Simulation summary

Compound & System & Functional & Remark & log10 of the net rate per site in s⁻¹ at 150 °C, ignoring competing reactions & log10 of the net rate per site in s⁻¹ at 250 °C, ignoring competing reactions & log10 of the net rate per site in s⁻¹ at 350 °C, ignoring competing reactions \\
\hline
a-SiO2 slab with 4.1 surface OH per nm² & reaction Ru(dmbd)(CO)3 → Ru(dmbd)(CO)2* + CO (Ru(dmbd)(CO)3 = tricarbonyl(2,3-dimethylbutadiene)ruthenium) at a full inhibitor layer of trimethoxy(propyl)silane (bound by Si(nPr)(OMe)3 + H* → SiC5H13O2* + CH4O; 2.8 per nm²), at a gas pressure of 10 Pa, in a 1.45 nm² simulation cell & transition-state theory on ωB97M-V//r2SCAN+rVV10 & not checked against measurements; from a constrained structure, not a true saddle; one patch of a glass that a learned potential made; the final products' energy is unknown; the slab has a lower form; with estimated vibrations & -52.1 & -42.8 & -36.5 \\
amorphous Si3N4 surface with 4.3 NH2 nm⁻² and 4.3 NH nm⁻² & reaction N-H* + Ru(cymene)(chd) → N-Ru(cymene)(chd·H)* (Ru(cymene)(chd) = (1,3-cyclohexadiene)(p-cymene)ruthenium) at a full inhibitor layer of acetylacetone (enol) (bound by Hacac + NH2* → C5H7O2* + NH3; 3.4 per nm²), less one molecule per cell,, at a gas pressure of 10 Pa, in a 1.16 nm² simulation cell & transition-state theory on rev-vdW-DF2//r2SCAN+rVV10 & not checked against measurements; a by-product's leaving isn't counted; a higher saddle may lie on the way; a spectator ligand has slipped on or left its metal; crowded by its periodic images; from a constrained structure, not a true saddle; its edge-sharing tetrahedra may be unusually reactive; one patch of a glass that a learned potential made; other bonds change too; the slab has a lower form; with estimated vibrations & -49.7 & -40.4 & -34.0 \\